Simulation summary

We ran r²SCAN on an Ag-on-Rh substitution (next to 6 Al and 3 U) in URhAl in P-62m (1 out of 9) and found that its DOS within ~0.4 eV of E_F is 1.079 states/eV per atom, its DOS spin polarization near E_F is 44.67 %, its cell spin magnetic moment is 21.2 Bohr magnetons and its maximum spin magnetic moment on a single atom is 2.171 Bohr magnetons.
When a Ti-on-Nb substitution in Nb2VPd9 in P4/mmm (1 out of 4) is calculated with GGA-PBEsol, the DOS within ~0.4 eV of E_F is 0.863 states/eV per atom, the DOS spin polarization near E_F is 51.39 %, the cell spin magnetic moment is 5.381 Bohr magnetons and the maximum spin magnetic moment on a single atom is 2.053 Bohr magnetons.
When a neutral Sb vacancy in Rh2Sb in Pnma (24-atom cell) is calculated with r²SCAN, the DOS within ~0.4 eV of E_F is 0.807 states/eV per atom.
We ran r²SCAN-L on Ca2Pt7GaP3 in I-4m2 and found that its DOS within ~0.4 eV of E_F is 0.342 states/eV per atom.